First-principles data

Within r2SCAN+rVV10, Pb2OClF(010) on LaN(100) is found to have an ideal work of separation of 0.412 J/m², a d_min (film–substrate) of 3.16 Å and an interface dipole of 0.910 eV.
Within r2SCAN+rVV10, K(110) on tetragonal PbTiO3(100) (remark: this method failed a lab check: work of separation) is found to have an ideal work of separation of 0.956 J/m².
I4/mmm NbPd3(001) on Fd-3m PrMg2(100) was studied in r2SCAN+rVV10, where its ideal work of separation equals 2.93 J/m², its d_min (film–substrate) equals 2.66 Å and its work function of NbPd3 minus that of PrMg2 equals 1.32 eV.
CaNb2O4(010) on SrS2(100) was studied in r2SCAN+rVV10, where its ideal work of separation equals 1.13 J/m², its d_min (film–substrate) equals 2.74 Å and its interface dipole equals -1.30 eV.
Pmmn Cu3Sn(021) on Fm-3m Fe3Al(110) was studied in r2SCAN+rVV10, where its ideal work of separation equals 3.09 J/m², its d_min (film–substrate) equals 2.38 Å and its work function of Cu3Sn minus that of Fe3Al equals -0.351 eV.
LaRu2(100) on Gd3NbO7(010) was studied in r2SCAN+rVV10 (remark: this method failed a lab check: work of separation), where its ideal work of separation equals 1.95 J/m².
Nb3Ge(100) on NdGa2(0001), fit 2 was studied in r2SCAN+rVV10, where its ideal work of separation equals 3.19 J/m², its d_min (film–substrate) equals 2.61 Å and its work function of Nb3Ge minus that of NdGa2 equals -0.710 eV.
In(110) on V3S(110) was studied in r2SCAN+rVV10, where its ideal work of separation equals 2.02 J/m², its d_min (film–substrate) equals 2.75 Å and its work function of In minus that of V3S equals 0.529 eV.
Within r2SCAN+rVV10, MoN(10-10) on cubic CdS(100) (remark: this method failed a lab check: work of separation) is found to have an ideal work of separation of 1.79 J/m².
an Ag(001)/Pb-terminated PbTiO3(100) stack was studied in r2SCAN+rVV10 (remark: this method failed a lab check: a work of adhesion's change between two substrates), where its ideal work of separation equals 0.700 J/m², its work of adhesion (capped at twice the metal surface energy) equals 0.699 J/m² and its contact angle (CA) equals 117 °.
PtSi(011) on PdSi(011) was studied in r2SCAN+rVV10, where its ideal work of separation equals 2.90 J/m², its d_min (film–substrate) equals 2.43 Å and its work function of PtSi minus that of PdSi equals 0.167 eV.
P4/nmm SmSF(001) on Fm-3m SnTe(100) was studied in r2SCAN+rVV10, where its ideal work of separation equals 0.380 J/m², its d_min (film–substrate) equals 3.07 Å and its interface dipole equals 0.357 eV.
BiS2(10-1) on In4Se3(010) was studied in r2SCAN+rVV10, where its ideal work of separation equals 0.683 J/m², its d_min (film–substrate) equals 2.54 Å and its interface dipole equals 0.109 eV.
Ag2O(110) on CuInSe2(110) was studied in r2SCAN+rVV10, where its ideal work of separation equals 1.08 J/m², its d_min (film–substrate) equals 2.05 Å and its interface dipole equals 0.0325 eV.
Within r2SCAN+rVV10, FePt(001) on BaWO4(001) (remark: this method failed a lab check: work of separation) is found to have an ideal work of separation of 1.09 J/m².
Within r2SCAN+rVV10, ZnO2H2(001) on TiO2(100) (P4_2/mnm) is found to have an ideal work of separation of 1.40 J/m², a d_min (film–substrate) of 1.92 Å and an interface dipole of -0.380 eV.